When iron(III) oxide (R-3c, No. 167) is calculated with LDA, the magnetization M is 0.40 μ_B/atom. In experiments on it, the saturation moment per atom is 0.002 μB (α (hematite), in a saturating field, along perpendicular to [111], weak ferromagnetic moment of canted antiferromagnet).
When CuAlSSe (I212121, No. 24) is calculated with optB88-vdW, the E_form is -0.84 eV per atom.
When V5Pd (P4/mmm, No. 123) is calculated with PBEsol (remark: without LO-TO splitting), the highest-frequency Γ mode without LO–TO splitting is 301 cm-1.
When K2YO6I (Fm-3m, No. 225) (+3% biaxial strain in the (001) plane, other dimensions held) is calculated with rVV10, the minimum optical phonon frequency ω_min at the Γ point (imaginary modes negative) is 85.13 cm-1.